Simulation summary

When an intermediate of the proton-transfer (protolysis) reaction Ta(OH)2Br3 + H2O → Ta(OH)3Br2 + HBr in the gas phase (singlet, whose only reacting bonds are the old H-O and the new Ta-O) is calculated with ωB97X-D3(BJ), the Ta-Br bond length (bond that breaks during the reaction) is 3.67 Å, the Ta-Br Mayer bond order (bond broken by the reaction) is 0.14, the H-O bond length (bond that breaks during the reaction) is 1.02 Å, the H-O Mayer bond order (bond broken by the reaction) is 0.80, the Ta–O distance (bond formed in the reaction) is 2.21 Å and the Mayer bond index of the Ta-O bond that the reaction creates is 0.47.